{"compound": "BiIn₃O₉Y₂", "space_group": "P6₃cm", "method": "HSE06", "bulk modulus calculated with the HSE06 hybrid functional [GPa]": 153, "shear modulus calculated with the HSE06 hybrid functional [GPa]": 62, "E (HSE06) [GPa]": 163}